First-principles data

According to DFT-PBEsol, a single indium adatom at the B-type step edge, with its triangular microfacet, on silver (111) has an energy change for attachment to the step from the lower terrace, relative to the terrace site of -0.596 eV.
At the r2SCAN+rVV10 level, a single Mn adatom at a close-packed step on vicinal Ta(110) (remark: functionals disagree on its spin; the slab's magnetism may be an artefact) shows an energy change for attachment to the step from the lower terrace, relative to the terrace site of -0.596 eV.
According to DFT-PBEsol, the Zr monomer at an A step (square microfacet) on Re(0001) has an energy change for attachment to the step from the lower terrace, relative to the terrace site of -1.151 eV.
At the r2SCAN+rVV10 level, a single Mg adatom at a close-packed step on vicinal V(110) (remark: the program warned about an electronic state) shows an energy change for attachment to the step from the lower terrace, relative to the terrace site of -0.193 eV.